Relaxed structures from a DFT study of O2 adsorbed on Ir(211) precovered with 9.1 O per nm²

They can include metastable forms and reference structures, such as a clean host or a free molecule. Learned potentials proposed many of the starting structures, and made any amorphous part.

A slab (Ir72O12), relaxed in rev-vdW-DF2 with the first 36 atoms held:
84
Lattice="10.5678 0 0 -2.1136 10.3543 0 0 0 25" pbc="T T F"
Ir 9.511 0.863 6
Ir 7.397 2.589 6
Ir 5.284 4.314 6
Ir 3.17 6.04 6
Ir 1.057 7.766 6
Ir -1.057 9.492 6
Ir 3.523 0 6.788
Ir 1.409 1.726 6.788
Ir -0.705 3.451 6.788
Ir 7.75 5.177 6.788
Ir 5.636 6.903 6.788
Ir 3.523 8.629 6.788
Ir 5.988 0.863 7.575
Ir 3.875 2.589 7.575
Ir 1.761 4.314 7.575
Ir -0.352 6.04 7.575
Ir 8.102 7.766 7.575
Ir 5.988 9.492 7.575
Ir 0 0 8.363
Ir 8.454 1.726 8.363
Ir 6.341 3.451 8.363
Ir 4.227 5.177 8.363
Ir 2.114 6.903 8.363
Ir 0 8.629 8.363
Ir 2.466 0.863 9.151
Ir 0.352 2.589 9.151
Ir 8.806 4.314 9.151
Ir 6.693 6.04 9.151
Ir 4.579 7.766 9.151
Ir 2.466 9.492 9.151
Ir 7.045 0 9.938
Ir 4.932 1.726 9.938
Ir 2.818 3.451 9.938
Ir 0.705 5.177 9.938
Ir -1.409 6.903 9.938
Ir 7.045 8.629 9.938
Ir 9.508 0.847 10.687
Ir 7.385 2.599 10.702
Ir 5.27 4.302 10.715
Ir 3.153 6.033 10.719
Ir 1.046 7.75 10.697
Ir -1.055 9.47 10.71
Ir 5.633 6.895 11.439
Ir 1.401 1.706 11.515
Ir 9.854 3.42 11.48
Ir 7.755 5.169 11.506
Ir 3.486 8.627 11.519
Ir 1.391 10.342 11.477
Ir 6.005 0.886 12.294
Ir 3.878 2.605 12.275
Ir 1.752 4.288 12.288
Ir -0.391 5.99 12.303
Ir 8.105 7.754 12.299
Ir 5.989 9.496 12.281
Ir 8.47 1.683 13.009
Ir 6.308 3.395 13.103
Ir 4.193 5.184 13.14
Ir 2.106 6.814 13.092
Ir -0.088 8.621 13.127
Ir -2.085 10.349 13.073
Ir 0.371 2.554 13.837
Ir 4.6 7.815 13.784
Ir 2.438 0.843 13.853
Ir 6.657 6.135 13.855
Ir 2.613 9.618 13.942
Ir 8.888 4.203 13.997
O 1.389 8.119 14.449
Ir 7.192 0.006 14.65
Ir 4.91 1.807 14.653
Ir 2.794 3.492 14.663
O 6.993 4.358 14.732
Ir 0.722 5.209 14.663
Ir 9.149 6.897 14.685
Ir 7.155 8.706 14.672
O 4.851 6.122 14.873
O 3.626 0.258 15.363
O -0.343 2.433 15.679
O 6.4 1.29 15.821
O 9.149 3.291 15.763
O 4.197 3.075 15.913
O 1.938 4.577 16.011
O -0.196 6.235 16.02
O 8.286 7.97 16.045
O 6.322 9.843 16.004

A slab (Ir72O12), relaxed in rev-vdW-DF2 with the first 36 atoms held:
84
Lattice="10.5678 0 0 -2.1136 10.3543 0 0 0 25" pbc="T T F"
Ir 9.511 0.863 6
Ir 7.397 2.589 6
Ir 5.284 4.314 6
Ir 3.17 6.04 6
Ir 1.057 7.766 6
Ir -1.057 9.492 6
Ir 3.523 0 6.788
Ir 1.409 1.726 6.788
Ir -0.705 3.451 6.788
Ir 7.75 5.177 6.788
Ir 5.636 6.903 6.788
Ir 3.523 8.629 6.788
Ir 5.988 0.863 7.575
Ir 3.875 2.589 7.575
Ir 1.761 4.314 7.575
Ir -0.352 6.04 7.575
Ir 8.102 7.766 7.575
Ir 5.988 9.492 7.575
Ir 0 0 8.363
Ir 8.454 1.726 8.363
Ir 6.341 3.451 8.363
Ir 4.227 5.177 8.363
Ir 2.114 6.903 8.363
Ir 0 8.629 8.363
Ir 2.466 0.863 9.151
Ir 0.352 2.589 9.151
Ir 8.806 4.314 9.151
Ir 6.693 6.04 9.151
Ir 4.579 7.766 9.151
Ir 2.466 9.492 9.151
Ir 7.045 0 9.938
Ir 4.932 1.726 9.938
Ir 2.818 3.451 9.938
Ir 0.705 5.177 9.938
Ir -1.409 6.903 9.938
Ir 7.045 8.629 9.938
Ir 9.521 0.838 10.709
Ir 7.391 2.591 10.681
Ir 5.276 4.315 10.703
Ir 3.154 6.031 10.731
Ir 1.037 7.761 10.712
Ir -1.061 9.466 10.719
Ir 5.632 6.896 11.432
Ir 9.849 3.427 11.46
Ir 7.748 5.156 11.497
Ir 3.495 8.618 11.528
Ir 1.392 10.351 11.481
Ir 1.391 1.698 11.552
Ir 5.991 0.88 12.263
Ir 3.888 2.622 12.287
Ir 1.741 4.293 12.293
Ir -0.4 6.006 12.293
Ir 8.095 7.73 12.295
Ir 5.984 9.485 12.291
Ir 8.445 1.7 13
Ir 10.474 0.013 13.114
Ir 6.358 3.434 13.053
Ir 4.214 5.187 13.132
Ir 2.112 6.829 13.1
Ir -0.049 8.563 13.171
Ir 6.666 6.007 13.788
Ir 4.605 7.777 13.8
Ir 0.316 2.616 13.86
Ir 8.795 4.247 13.853
Ir 2.603 1.015 13.964
Ir 2.638 9.617 13.976
O 1.445 8.106 14.521
O -0.805 9.933 14.506
Ir 5.102 1.838 14.644
Ir 7.196 0.055 14.669
Ir 2.763 3.54 14.667
Ir 0.706 5.208 14.659
Ir 9.054 6.797 14.694
Ir 7.033 8.605 14.679
O 4.917 6.061 14.885
O 3.813 0.312 15.439
O 10.029 2.536 15.649
O 8.923 3.389 15.647
O 4.258 3.133 15.809
O 6.505 1.371 15.894
O 1.92 4.564 16.039
O -0.257 6.184 16.015
O 6.243 9.75 16.032
O 8.131 7.813 16.051

A slab (Ir72O12), relaxed in rev-vdW-DF2 with the first 36 atoms held:
84
Lattice="10.5678 0 0 -2.1136 10.3543 0 0 0 25" pbc="T T F"
Ir 9.511 0.863 6
Ir 7.397 2.589 6
Ir 5.284 4.314 6
Ir 3.17 6.04 6
Ir 1.057 7.766 6
Ir -1.057 9.492 6
Ir 3.523 0 6.788
Ir 1.409 1.726 6.788
Ir -0.705 3.451 6.788
Ir 7.75 5.177 6.788
Ir 5.636 6.903 6.788
Ir 3.523 8.629 6.788
Ir 5.988 0.863 7.575
Ir 3.875 2.589 7.575
Ir 1.761 4.314 7.575
Ir -0.352 6.04 7.575
Ir 8.102 7.766 7.575
Ir 5.988 9.492 7.575
Ir 0 0 8.363
Ir 8.454 1.726 8.363
Ir 6.341 3.451 8.363
Ir 4.227 5.177 8.363
Ir 2.114 6.903 8.363
Ir 0 8.629 8.363
Ir 2.466 0.863 9.151
Ir 0.352 2.589 9.151
Ir 8.806 4.314 9.151
Ir 6.693 6.04 9.151
Ir 4.579 7.766 9.151
Ir 2.466 9.492 9.151
Ir 7.045 0 9.938
Ir 4.932 1.726 9.938
Ir 2.818 3.451 9.938
Ir 0.705 5.177 9.938
Ir -1.409 6.903 9.938
Ir 7.045 8.629 9.938
Ir 9.506 0.851 10.698
Ir 7.391 2.591 10.696
Ir 5.268 4.301 10.711
Ir 3.156 6.024 10.729
Ir 1.045 7.751 10.694
Ir -1.056 9.473 10.708
Ir 1.393 1.716 11.519
Ir 9.859 3.432 11.456
Ir 7.746 5.16 11.511
Ir 5.627 6.902 11.461
Ir 3.495 8.609 11.527
Ir 1.391 10.33 11.52
Ir 6.003 0.89 12.271
Ir 3.877 2.603 12.288
Ir 1.743 4.282 12.296
Ir -0.387 6.002 12.294
Ir 8.097 7.755 12.29
Ir 5.993 9.487 12.284
Ir 8.449 1.701 13.021
Ir 0.029 0.016 13.07
Ir 6.357 3.441 13.066
Ir 4.23 5.181 13.143
Ir 2.115 6.793 13.088
Ir -0.112 8.636 13.103
Ir 6.695 6.057 13.79
Ir 2.432 0.877 13.851
Ir 0.323 2.583 13.862
Ir 8.811 4.269 13.859
Ir 4.582 7.766 13.882
Ir 2.654 9.677 14.038
O 1.376 8.171 14.368
Ir 7.285 0.15 14.68
Ir 5.059 1.969 14.708
Ir 2.801 3.496 14.663
Ir 0.742 5.186 14.661
Ir 9.094 6.869 14.674
Ir 7.17 8.723 14.665
O 4.998 5.996 14.896
O 3.622 0.393 15.348
O 3.861 8.844 15.411
O 10.036 2.556 15.66
O 8.95 3.428 15.655
O 6.482 1.429 15.888
O 4.223 3.178 15.929
O 1.889 4.509 16.043
O -0.191 6.254 15.969
O 8.289 7.953 16.046
O 6.523 9.996 15.952

A slab (Ir72O12), relaxed in rev-vdW-DF2 with the first 36 atoms held:
84
Lattice="10.5678 0 0 -2.1136 10.3543 0 0 0 25" pbc="T T F"
Ir 9.511 0.863 6
Ir 7.397 2.589 6
Ir 5.284 4.314 6
Ir 3.17 6.04 6
Ir 1.057 7.766 6
Ir -1.057 9.492 6
Ir 3.523 0 6.788
Ir 1.409 1.726 6.788
Ir -0.705 3.451 6.788
Ir 7.75 5.177 6.788
Ir 5.636 6.903 6.788
Ir 3.523 8.629 6.788
Ir 5.988 0.863 7.575
Ir 3.875 2.589 7.575
Ir 1.761 4.314 7.575
Ir -0.352 6.04 7.575
Ir 8.102 7.766 7.575
Ir 5.988 9.492 7.575
Ir 0 0 8.363
Ir 8.454 1.726 8.363
Ir 6.341 3.451 8.363
Ir 4.227 5.177 8.363
Ir 2.114 6.903 8.363
Ir 0 8.629 8.363
Ir 2.466 0.863 9.151
Ir 0.352 2.589 9.151
Ir 8.806 4.314 9.151
Ir 6.693 6.04 9.151
Ir 4.579 7.766 9.151
Ir 2.466 9.492 9.151
Ir 7.045 0 9.938
Ir 4.932 1.726 9.938
Ir 2.818 3.451 9.938
Ir 0.705 5.177 9.938
Ir -1.409 6.903 9.938
Ir 7.045 8.629 9.938
Ir 9.5 0.843 10.731
Ir 7.397 2.587 10.72
Ir 5.275 4.308 10.707
Ir 3.166 6.02 10.692
Ir 1.035 7.766 10.708
Ir -1.079 9.481 10.73
Ir -0.697 3.467 11.438
Ir 1.403 1.702 11.489
Ir 7.753 5.174 11.465
Ir 5.613 6.905 11.484
Ir 3.498 8.627 11.497
Ir 1.415 10.346 11.467
Ir 5.988 0.884 12.278
Ir 3.875 2.598 12.297
Ir 1.76 4.323 12.277
Ir 8.101 7.719 12.288
Ir 5.961 9.518 12.29
Ir -0.367 6.047 12.36
Ir 2.085 6.874 13.022
Ir 0.026 0.05 13.118
Ir 6.303 3.395 13.117
Ir 4.167 5.161 13.12
Ir -0.021 8.608 13.141
Ir 8.442 1.701 13.166
Ir 2.492 0.884 13.79
Ir 0.381 2.634 13.776
Ir 6.688 6.065 13.836
Ir 8.848 4.33 13.891
Ir 4.565 7.816 13.872
Ir 2.393 9.405 13.899
Ir 7.051 8.644 14.62
Ir 4.902 10.307 14.587
Ir 4.898 1.81 14.667
Ir 2.808 3.4 14.697
Ir 0.867 5.19 14.652
Ir 9.072 6.935 14.705
O 7.033 4.314 14.8
O 4.882 6.04 14.819
O 9.239 2.556 14.872
O 0.578 9.547 14.886
O 8.176 10.15 15.037
O 3.651 8.805 15.399
O 6.373 1.243 15.825
O 0.042 6.501 15.789
O 2.045 4.593 16.032
O 3.978 2.72 16.084
O 8.266 7.172 16.521
O 7.119 7.916 16.46

A slab (Ir72O12), relaxed in rev-vdW-DF2 with the first 36 atoms held:
84
Lattice="10.5678 0 0 -2.1136 10.3543 0 0 0 25" pbc="T T F"
Ir 9.511 0.863 6
Ir 7.397 2.589 6
Ir 5.284 4.314 6
Ir 3.17 6.04 6
Ir 1.057 7.766 6
Ir -1.057 9.492 6
Ir 3.523 0 6.788
Ir 1.409 1.726 6.788
Ir -0.705 3.451 6.788
Ir 7.75 5.177 6.788
Ir 5.636 6.903 6.788
Ir 3.523 8.629 6.788
Ir 5.988 0.863 7.575
Ir 3.875 2.589 7.575
Ir 1.761 4.314 7.575
Ir -0.352 6.04 7.575
Ir 8.102 7.766 7.575
Ir 5.988 9.492 7.575
Ir 0 0 8.363
Ir 8.454 1.726 8.363
Ir 6.341 3.451 8.363
Ir 4.227 5.177 8.363
Ir 2.114 6.903 8.363
Ir 0 8.629 8.363
Ir 2.466 0.863 9.151
Ir 0.352 2.589 9.151
Ir 8.806 4.314 9.151
Ir 6.693 6.04 9.151
Ir 4.579 7.766 9.151
Ir 2.466 9.492 9.151
Ir 7.045 0 9.938
Ir 4.932 1.726 9.938
Ir 2.818 3.451 9.938
Ir 0.705 5.177 9.938
Ir -1.409 6.903 9.938
Ir 7.045 8.629 9.938
Ir 9.509 0.839 10.707
Ir 7.378 2.584 10.702
Ir 5.28 4.302 10.71
Ir 3.171 6.027 10.711
Ir 1.047 7.757 10.693
Ir -1.073 9.484 10.705
Ir 1.398 1.724 11.463
Ir 9.862 3.435 11.49
Ir 7.751 5.172 11.471
Ir 5.61 6.904 11.536
Ir 3.511 8.626 11.48
Ir 1.392 10.336 11.513
Ir 5.971 0.853 12.288
Ir 3.882 2.59 12.302
Ir 1.768 4.322 12.284
Ir -0.344 6.042 12.275
Ir 8.098 7.771 12.309
Ir 5.972 9.48 12.302
Ir 8.445 1.698 13.032
Ir 2.08 6.893 13.047
Ir 6.35 3.404 13.14
Ir 4.172 5.14 13.091
Ir 0.011 8.611 13.059
Ir 8.441 10.338 13.149
Ir 2.464 0.884 13.79
Ir 2.434 9.504 13.843
Ir 0.325 2.57 13.883
Ir 8.858 4.294 13.878
Ir 6.82 6.026 13.852
Ir 4.498 7.893 14.009
Ir 7.165 0.136 14.656
Ir 4.901 1.724 14.665
Ir 2.848 3.46 14.673
Ir 0.777 5.279 14.653
O 4.996 6.04 14.697
Ir -1.345 7.029 14.679
Ir 7.056 8.657 14.678
O 0.767 0.801 14.885
O 7.075 4.259 14.867
O -0.558 3.603 15.368
O 2.506 8.83 15.696
O 3.598 7.991 15.789
O 6.255 1.223 15.948
O 2.147 4.738 15.915
O 0.005 6.537 15.93
O 4.031 2.766 16.037
O 8.283 8.023 16.038
O 6.254 9.818 16.002

A slab (Ir72O12, net moment 2 μB), relaxed in rev-vdW-DF2 with the first 36 atoms held:
84
Lattice="10.5678 0 0 -2.1136 10.3543 0 0 0 25" pbc="T T F"
Ir 9.511 0.863 6
Ir 7.397 2.589 6
Ir 5.284 4.314 6
Ir 3.17 6.04 6
Ir 1.057 7.766 6
Ir -1.057 9.492 6
Ir 3.523 0 6.788
Ir 1.409 1.726 6.788
Ir -0.705 3.451 6.788
Ir 7.75 5.177 6.788
Ir 5.636 6.903 6.788
Ir 3.523 8.629 6.788
Ir 5.988 0.863 7.575
Ir 3.875 2.589 7.575
Ir 1.761 4.314 7.575
Ir -0.352 6.04 7.575
Ir 8.102 7.766 7.575
Ir 5.988 9.492 7.575
Ir 0 0 8.363
Ir 8.454 1.726 8.363
Ir 6.341 3.451 8.363
Ir 4.227 5.177 8.363
Ir 2.114 6.903 8.363
Ir 0 8.629 8.363
Ir 2.466 0.863 9.151
Ir 0.352 2.589 9.151
Ir 8.806 4.314 9.151
Ir 6.693 6.04 9.151
Ir 4.579 7.766 9.151
Ir 2.466 9.492 9.151
Ir 7.045 0 9.938
Ir 4.932 1.726 9.938
Ir 2.818 3.451 9.938
Ir 0.705 5.177 9.938
Ir -1.409 6.903 9.938
Ir 7.045 8.629 9.938
Ir 9.505 0.851 10.733
Ir 7.388 2.57 10.706
Ir 5.275 4.303 10.69
Ir 3.148 6.032 10.716
Ir 1.051 7.745 10.703
Ir -1.079 9.482 10.707
Ir 1.41 1.74 11.447
Ir 9.854 3.439 11.459
Ir 7.73 5.169 11.507
Ir 5.616 6.892 11.486
Ir 3.526 8.609 11.472
Ir 1.401 10.329 11.496
Ir 5.987 0.865 12.302
Ir 3.874 2.584 12.287
Ir 1.756 4.312 12.302
Ir -0.355 6.047 12.299
Ir 8.107 7.782 12.278
Ir 6.004 9.506 12.298
Ir 8.408 1.708 13.144
Ir 6.316 3.479 13.073
Ir 4.225 5.14 13.057
Ir -0.009 8.619 13.06
Ir 2.096 6.883 13.159
Ir 8.436 10.303 13.197
Ir 2.493 0.857 13.796
Ir 8.785 4.364 13.803
Ir 6.68 5.989 13.842
Ir 2.448 9.524 13.812
Ir 0.372 2.592 13.861
Ir 4.565 7.726 13.861
Ir 6.999 0.056 14.671
Ir 4.946 1.75 14.661
Ir 2.865 3.534 14.666
Ir 0.736 5.174 14.678
Ir -1.345 6.917 14.665
Ir 7.069 8.584 14.664
O 9.095 2.668 14.837
O 0.792 0.818 14.879
O 2.742 7.835 14.88
O 5.8 6.98 15.342
O 8.479 8.135 15.933
O 6.245 9.86 15.894
O 6.15 1.126 16.037
O 4.164 2.942 15.958
O 1.935 4.508 16.044
O -0.094 6.301 16.003
O 6.746 7.002 18.284
O 5.868 7.844 18.333

A slab (Ir72O12, net moment 1.9 μB), relaxed in rev-vdW-DF2 with the first 36 atoms held:
84
Lattice="10.5678 0 0 -2.1136 10.3543 0 0 0 25" pbc="T T F"
Ir 9.511 0.863 6
Ir 7.398 2.589 6
Ir 5.284 4.314 6
Ir 3.17 6.04 6
Ir 1.057 7.766 6
Ir -1.057 9.492 6
Ir 3.523 0 6.788
Ir 1.409 1.726 6.788
Ir -0.704 3.451 6.788
Ir 7.75 5.177 6.788
Ir 5.636 6.903 6.788
Ir 3.523 8.629 6.788
Ir 5.988 0.863 7.575
Ir 3.875 2.589 7.575
Ir 1.761 4.314 7.575
Ir -0.352 6.04 7.575
Ir 8.102 7.766 7.575
Ir 5.988 9.492 7.575
Ir 0 0 8.363
Ir 8.454 1.726 8.363
Ir 6.341 3.451 8.363
Ir 4.227 5.177 8.363
Ir 2.114 6.903 8.363
Ir 0 8.629 8.363
Ir 2.466 0.863 9.151
Ir 0.352 2.589 9.151
Ir 8.806 4.314 9.151
Ir 6.693 6.04 9.151
Ir 4.579 7.766 9.151
Ir 2.466 9.492 9.151
Ir 7.045 0 9.938
Ir 4.932 1.726 9.938
Ir 2.818 3.451 9.938
Ir 0.704 5.177 9.938
Ir -1.409 6.903 9.938
Ir 7.045 8.629 9.938
Ir 9.505 0.851 10.733
Ir 7.388 2.569 10.707
Ir 5.275 4.303 10.69
Ir 3.148 6.032 10.715
Ir 1.051 7.746 10.702
Ir -1.079 9.482 10.707
Ir 1.41 1.739 11.447
Ir 9.854 3.439 11.458
Ir 7.73 5.17 11.506
Ir 5.616 6.892 11.486
Ir 3.526 8.609 11.472
Ir 1.401 10.329 11.497
Ir 5.987 0.865 12.301
Ir 3.873 2.584 12.286
Ir 1.756 4.312 12.302
Ir -0.354 6.048 12.298
Ir 8.106 7.782 12.278
Ir 6.004 9.507 12.299
Ir 8.407 1.709 13.146
Ir 6.315 3.478 13.072
Ir 4.225 5.14 13.057
Ir -0.009 8.619 13.06
Ir 2.095 6.883 13.159
Ir 8.435 10.303 13.198
Ir 2.492 0.856 13.796
Ir 8.789 4.364 13.798
Ir 6.679 5.991 13.84
Ir 2.448 9.524 13.812
Ir 0.371 2.591 13.863
Ir 4.564 7.725 13.863
Ir 6.999 0.056 14.671
Ir 4.945 1.748 14.661
Ir 2.864 3.534 14.666
Ir 0.735 5.173 14.678
Ir -1.347 6.915 14.665
Ir 7.068 8.583 14.665
O 9.093 2.668 14.838
O 0.791 0.817 14.879
O 2.741 7.835 14.88
O 5.8 6.98 15.344
O 8.474 8.126 15.937
O 6.243 9.858 15.894
O 6.149 1.125 16.037
O 4.158 2.935 15.961
O 1.935 4.51 16.044
O -0.099 6.296 16.003
O 6.984 4.258 16.84
O 6.228 4.826 17.608

A slab (Ir72O10), relaxed in rev-vdW-DF2 with the first 36 atoms held:
82
Lattice="10.5678 0 0 -2.1136 10.3543 0 0 0 25" pbc="T T F"
Ir 9.511 0.863 6
Ir 7.397 2.589 6
Ir 5.284 4.314 6
Ir 3.17 6.04 6
Ir 1.057 7.766 6
Ir -1.057 9.492 6
Ir 3.523 0 6.788
Ir 1.409 1.726 6.788
Ir -0.705 3.451 6.788
Ir 7.75 5.177 6.788
Ir 5.636 6.903 6.788
Ir 3.523 8.629 6.788
Ir 5.988 0.863 7.575
Ir 3.875 2.589 7.575
Ir 1.761 4.314 7.575
Ir -0.352 6.04 7.575
Ir 8.102 7.766 7.575
Ir 5.988 9.492 7.575
Ir 0 0 8.363
Ir 8.454 1.726 8.363
Ir 6.341 3.451 8.363
Ir 4.227 5.177 8.363
Ir 2.114 6.903 8.363
Ir 0 8.629 8.363
Ir 2.466 0.863 9.151
Ir 0.352 2.589 9.151
Ir 8.806 4.314 9.151
Ir 6.693 6.04 9.151
Ir 4.579 7.766 9.151
Ir 2.466 9.492 9.151
Ir 7.045 0 9.938
Ir 4.932 1.726 9.938
Ir 2.818 3.451 9.938
Ir 0.705 5.177 9.938
Ir -1.409 6.903 9.938
Ir 7.045 8.629 9.938
Ir 9.517 0.839 10.717
Ir 7.394 2.586 10.685
Ir 5.274 4.314 10.705
Ir 3.146 6.023 10.734
Ir 1.033 7.755 10.713
Ir -1.061 9.463 10.726
Ir 5.629 6.9 11.431
Ir 1.409 1.693 11.503
Ir 9.85 3.43 11.461
Ir 7.734 5.176 11.453
Ir 3.503 8.617 11.518
Ir 1.401 10.351 11.471
Ir 5.99 0.876 12.263
Ir 3.885 2.617 12.289
Ir 1.761 4.324 12.289
Ir -0.372 6.031 12.294
Ir 8.099 7.731 12.298
Ir 5.988 9.498 12.294
Ir 10.479 0.02 13.125
Ir 8.468 1.734 13.076
Ir 6.366 3.426 13.072
Ir 4.21 5.185 13.139
Ir 2.114 6.849 13.115
Ir -0.038 8.572 13.19
Ir 0.334 2.61 13.768
Ir 8.765 4.278 13.751
Ir 6.665 5.98 13.785
Ir 4.61 7.776 13.8
Ir 2.565 0.997 13.947
Ir 2.615 9.57 13.964
O -0.824 9.916 14.539
Ir 5.083 1.817 14.631
O 1.421 8.067 14.574
Ir 7.177 0.042 14.668
Ir 2.731 3.524 14.653
Ir 0.613 5.107 14.672
Ir 9.023 6.777 14.694
Ir 7.037 8.603 14.672
O 4.92 6.061 14.884
O 3.799 0.3 15.406
O 4.222 3.109 15.795
O 6.478 1.356 15.896
O 1.845 4.484 16.049
O -0.318 6.106 16.026
O 6.226 9.734 16.03
O 8.106 7.786 16.056
